r2SCAN run on Al1 Ga3 O6 (Cm) finished: shallow-donor binding energy in the hydrogenic effective-mass approximation = 48.87 meV, aB* of a hydrogen-like donor = 14.3 Å, ε_static (point-charge screening) = 10.3
r2SCAN run on Os2 Si2 Ti1 (I4/mmm) (remark: the magnetic order is undecided) finished: magnetization M = 0.13 Bohr magnetons per atom
r2SCAN run on lithium cesium tungstate (Cc) finished: volume per atom = 20.6 Å³ per atom
r2SCAN+rVV10 run on BaGaSnH (P3m1) finished: magnetization M = 0.00 Bohr magnetons per atom
PBE perturbation theory for the electronic part and Born charges, with r2SCAN-D4 force constants run on CHA-SiGeO₄ (10 CH₂ bridges) finished: static dielectric constant = 3.67
r2SCAN+rVV10 run on Pd1 Ti1 (P4/mmm), spin polarization neglected finished: ρ_calc = 8.46 g/cm^3, E_coh = 5.20 eV/atom, electronic DOS g(EF) = 1.119 per eV per atom
r2SCAN run on Ac1 Cu1 S2 (P2₁/c) finished: formation energy = -1.70 eV/atom
r2SCAN run on Ca2 Pt1 Y1 (P2₁/c) finished: energy above the convex hull of competing phases = 25 meV/atom, electronic DOS g(EF) = 0.88 per eV per atom
PBE run on Pt/Ir(111) (ε = +2%, T = 150 °C) finished: d-band center εd = -2.58 eV, minimum energy change for swapping with a second-layer atom = 0.51 eV, CO–metal stretching vibration frequency in the atop geometry = 489 cm^-1, desorption temperature = 413 K, fractional coverage of CO = 0.53 ML
r2SCAN run on B1 Be1 Mo1 Ta1 (Amm2), H at an interstitial site finished: binding energy of a single interstitial H atom = -0.58 eV, ΔV on adding one H atom = 2.1 Å³, ΔM_tot of the cell on adding one H atom = 0.00 μ_B
PBE run on Cu3Au-type ZrIr₃ finished: formation energy = -0.74 eV/atom
r2SCAN run on Nb1 Sb1 Si1 (I4/mmm) finished: ρ_calc = 7.30 g/cm^3, energy above the convex hull of competing phases = 197 meV/atom, E_coh = 4.81 eV/atom, electronic DOS g(EF) = 0.46 per eV per atom
B3LYP-D3(BJ) saddle energies with OrbMol vibrations in Eyring rates run on HF assisted by trifluoroacetic acid at T = 210 °C and P = 15000 Pa (remark: the pressure is the additive's, beside 1,000 Pa of HF) finished: additive-assisted fraction of the nitride etch rate = 1, base-10 logarithm of the selectivity for nitride = 5.82
HSE06, with the vacuum from r2SCAN run on Cd1 P2 S6 Sn1 (0001) (P-31c) finished: HSE06 ionisation potential (IP) = 6.09 eV, electron affinity (EA) from the HSE06 hybrid functional = 3.63 eV
r2SCAN+rVV10 run on 2H delafossite YCuO₂ finished: ρ_calc = 5.05 g/cm^3, energy above the convex hull of competing phases = 35 meV/atom, E_coh = 6.16 eV/atom
a learned potential, on a structure that the potential relaxed and DFT didn't run on Ba3 Bi1 O1 (Pm-3m) finished: V_MLIP (MLIP-relaxed geometry, not DFT-relaxed) = 31.19 Å³ per atom, MLIP formation energy (MLIP-relaxed structure, no DFT relaxation) = -1.697 eV/atom, ΔE_MLIP vs. competing phases (MLIP-relaxed, not DFT-relaxed) = 53 meV/atom